First-principles data

HfO2: the (−111) surface of monoclinic HfO2 with 1 N and 3 H added, and 2 O removed, structure b3605b was studied in r2SCAN, where its energy relative to the initial configuration equals -2.31 eV.
Si: silicon with 1 C, 1 P and 1 H added, and 1 Si removed, in charge state +2, structure 2a6bb5 was studied in PBEsol, where its energy relative to the initial configuration equals 0.53 eV.